First-principles data

compound; case; functional; remark; result
I-covered RuAl(110) at a coverage of 12.0 I atoms/nm², starting from the clean surface; 1.00 nm² cell; r²SCAN+rVV10; "a rebuilt layer, which a real surface needn't reach; r2SCAN+rVV10's magnetism here may be an artefact"; "avg. Bader partial charge prior to modification, surface Ru binding 1 added I -1.94 e; Q_Bader (mean, after modification) of surface Ru bonded to 1 added I -1.84 e; starting mean length of the surviving Ru–Al back bonds at surface Ru to which 1 added I will be bonded 2.575 angstrom; ⟨d(Ru–Al)⟩ of the intact back bonds after modification for surface Ru bonded to 1 of the added I atoms 2.585 angstrom"
initially bare Al(111), after adsorbing 7.3 F per nm²; 0.83 nm² cell; r²SCAN+rVV10; a rebuilt layer, which a real surface needn't reach; "avg. Bader partial charge prior to modification, surface Al binding 1 added F 0.01 e; Q_Bader (mean, after modification) of surface Al bonded to 1 added F 0.42 e; starting mean length of the surviving Al–Al back bonds at surface Al to which 1 added F will be bonded 2.836 angstrom; post-modification average Al–Al back-bond distance (unbroken bonds) at surface Al sites with 1 added F 2.838 angstrom"